Calculated properties

[B3LYP-D4/C-PCM] fourth transition state in the aqueous cleavage of the Ge-Sn bond of GeF3-SnH3 (a cluster model of GeSn) by OH⁻, 3 further explicit waters, etchant at 1 mol/L, associative path; at this point: H transfer: Ge-Sn bond distance (bond to the leaving group) = 4.464 Å, magnitude of the imaginary wavenumber = 1317 cm^-1
[B3LYP-D4/C-PCM] the intermediate in the aqueous oxidation of the Ge-Sn bond of Ge(OH)3-SnH3 (a cluster model of GeSn) by peracetic acid, 3 further explicit waters, etchant at 1 mol/L, multistep oxidation; at this point: with the bond broken and nothing in its place: Ge-Sn bond distance (bond to the leaving group) = 5.589 Å
[B3LYP-D4/C-PCM] first intermediate species in the splitting of the Ge–Sn linkage of Ge(OH)3–SnH3 (a molecular cluster model of GeSn) by HF attack in water, 3 further explicit waters, etchant at 1 mol/L, associative path; at this point: adduct: Ge-Sn bond distance (bond to the leaving group) = 2.620 Å, Ge–F bond distance (new bond) = 1.972 Å, angle θ between the newly formed bond and the bond to the leaving group (LG) = 88 °
[B3LYP-D4/C-PCM] first transition state for Ge-Sn bond cleavage by F⁻ in the GeSn cluster model GeH3-SnH3 in water, 3 further explicit waters, etchant at 1 mol/L, direct path with no adduct; at this point: Ge-F forms, Ge-O forms and Ge-Sn breaks: Ge-Sn bond distance (bond to the leaving group) = 4.313 Å, magnitude of the imaginary wavenumber = 58 cm^-1
[B3LYP-D4/C-PCM] the intermediate in the aqueous oxidation of the Ge-Sn bond of Ge(OH)3-SnH3 (a cluster model of GeSn) by HO2⁻, 3 further explicit waters, etchant at 1 mol/L, multistep oxidation; at this point: adduct: Ge-Sn bond distance (bond to the leaving group) = 2.641 Å
[B3LYP-D4/C-PCM] TS3 for Ge–Sn cleavage by HF in the GeSn cluster model GeF3-SnH3 in aqueous solution, 3 further explicit waters, etchant at 1 mol/L, associative path; at this point: Ge-Sn breaks: Ge-Sn bond distance (bond to the leaving group) = 3.820 Å, magnitude of the imaginary wavenumber = 59 cm^-1
[B3LYP-D4/C-PCM] third intermediate in the aqueous cleavage of the Ge-Sn bond of GeF3-SnH3 (a cluster model of GeSn) by F⁻, 3 further explicit waters, etchant at 1 mol/L, associative path; at this point: with the bond broken and a new group on the center: Ge-Sn bond distance (bond to the leaving group) = 5.363 Å, Ge–O bond distance (new bond) = 1.831 Å, angle θ between the newly formed bond and the bond to the leaving group (LG) = 52 °